{"compound": "amorphous HfO2 with 6.7 OH per nm²", "system": "reaction MoO2Cl2 → MoO2Cl* + Cl*, 1.19 nm² cell", "method": "r²SCAN+rVV10", "remark": "one patch of a glass that a learned potential made; other bonds change too; the saddle may be that of another motion", "transition-state Bader charge of the reacting Hf atom [e]": 2.70, "transition-state Bader charge of the reacting O atom [e]": -1.09, "transition-state Bader charge of the reacting Mo atom [e]": 2.59, "transition-state Bader charge of the reacting Cl atom [e]": -0.74}
{"compound": "hydroxylated α-cristobalite SiO2(101) with 4.9 single silanols per nm²", "system": "reaction O-Hf(NEtMe)3* → O-Hf(NEtMe)(NMeCHMe)* + HNEtMe (hydrogen transfer between ligands; following O-H* + Hf(NEtMe)4 → O-Hf(NEtMe)3* + HNEtMe; the grafted Hf is bonded to one O and one OH of the surface), in-plane supercell area 1.63 nm²", "method": "r²SCAN+rVV10", "transition-state Bader charge of the reacting Hf atom [e]": 2.50, "transition-state Bader charge of the reacting C atom [e]": -0.01, "transition-state Bader charge of the reacting H atom [e]": 0.32, "transition-state Bader charge of the reacting N atom [e]": -1.23}
{"compound": "Cu (111), bare", "system": "reaction Hf(NMe2)4 → Hf(NMe2)3* + NMe2* (Hf(NMe2)4 = tetrakis(dimethylamido)hafnium) at a full inhibitor layer of pyrrole (bound by pyrrole → C4H4N* + ½ H2; 4.0 per nm²), in-plane cell area 1.48 nm²", "method": "r²SCAN+rVV10", "remark": "the inhibitors move aside, over an unknown barrier", "transition-state Bader charge of the reacting Hf atom [e]": 2.48, "transition-state Bader charge of the reacting N atom [e]": -1.08}